CeTeCl, (001) surface slab, ca. 8 Å thick, outermost tellurium exchanged for sulfur by DFT (PBEsol) → density of states within about 0.2 eV of the Fermi level 2.615 states/eV per atom, spin polarisation near the Fermi level 100 %, largest spin moment on one atom 1.007 μB
SrTiIr(100) (space group P4/nmm, #129), 8.6 Å thick by DFT (r2SCAN) → density of states within about 0.2 eV of the Fermi level 0.988 states/eV per atom
SrAg2In5, (010) surface slab, slab thickness of about 12 Å, surface indexed in the ordered cell by N12 → density of states within about 0.2 eV of the Fermi level 0.410 states/eV per atom
Ba2Mg6In(100) (space group C2/m, #12), 10.6 Å thick by hybrid DFT (HSE06) (remark: doubtful) → density of states within about 0.2 eV of the Fermi level 0.625 states/eV per atom
NiAuIn4(101) (space group P4/mmm, #123), 7.3 Å thick by DFT (PBEsol) → density of states within about 0.2 eV of the Fermi level 0.513 states/eV per atom
TiMoSi4 (space group C2/m), (100) surface, 13.5 Å film by hybrid DFT (HSE06) → density of states within about 0.2 eV of the Fermi level 0.402 states/eV per atom
CaNi2 (space group P63/mmc), (10-10) surface, 13.0 Å film by hybrid DFT (HSE06) → density of states within about 0.2 eV of the Fermi level 0.522 states/eV per atom
Ru2CoNi(11-20) (space group P-6m2, #187), 7.8 Å thick by hybrid DFT (HSE06) → density of states within about 0.2 eV of the Fermi level 0.348 states/eV per atom, spin polarisation near the Fermi level -8.50 %, largest spin moment on one atom 2.272 μB
SrPuO4(11-20) (space group R-3m, #166), 5.8 Å thick by DFT (PBEsol) (remark: doubtful) → density of states within about 0.2 eV of the Fermi level 0.641 states/eV per atom, spin polarisation near the Fermi level 100 %
TaMoSe4 (space group Pmma, #51), isolated sheet, 1L by rVV10 → density of states within about 0.2 eV of the Fermi level 0.627 states/eV per atom
Sr2Au2Bi(110) (space group Cmmm, #65), 13.5 Å thick by DFT (PBEsol) → density of states within about 0.2 eV of the Fermi level 0.318 states/eV per atom
HfTaGaC (space group P-3m1), (10-10) surface, 13.7 Å film by DFT (PBEsol) → density of states within about 0.2 eV of the Fermi level 0.435 states/eV per atom
Sc4Ni5Zn (space group P4/mmm, #123) by HSEsol → density of states within about 0.2 eV of the Fermi level 0.429 states/eV per atom
Ir2MnTe6(010) (space group C2/m, #12), 5.9 Å thick by hybrid DFT (HSE06) → density of states within about 0.2 eV of the Fermi level 0.270 states/eV per atom, spin polarisation near the Fermi level 5.97 %, largest spin moment on one atom 4.383 μB
Sc2Ge(100) (space group P4/nmm, #129), 10.1 Å thick by HSE03 → density of states within about 0.2 eV of the Fermi level 0.632 states/eV per atom
Ag3Br2Cl2(110) (space group P-1, #2), 9.2 Å thick by vdW-DF2 → density of states within about 0.2 eV of the Fermi level 0.740 states/eV per atom